Simulation summary

We ran r2SCAN on NdNi2Bi2 [P4/nmm] and found that its resistivity times mean free path along worst axis is 30.4 ×10⁻¹⁶ Ω m².

We ran r2SCAN on Sr6CuAg2 [#12] and found that its resistivity times mean free path along worst axis is 31.1 ×10⁻¹⁶ Ω m².

We ran r2SCAN on Y2MgRu3 [#194] and found that its resistivity times mean free path along worst axis is 20.9 ×10⁻¹⁶ Ω m² and its spin polarisation of current is -7 %.

We ran r2SCAN on Ca3Pd [Pnma] and found that its resistivity times mean free path along worst axis is 35.2 ×10⁻¹⁶ Ω m².

We ran r2SCAN on Sc3Co7Zn2 [#166] and found that its resistivity times mean free path along worst axis is 16.4 ×10⁻¹⁶ Ω m² and its spin polarisation of current is 46 %.

When Mg3MnTa2N6 [#12] is calculated with r2SCAN, the resistivity times mean free path along worst axis is 278 ×10⁻¹⁶ Ω m².

When CrIrP [#62] is calculated with r2SCAN, the resistivity times mean free path along worst axis is 928 ×10⁻¹⁶ Ω m².

We ran r2SCAN on Au4Zn3 [#139] and found that its resistivity times mean free path along worst axis is 12.0 ×10⁻¹⁶ Ω m².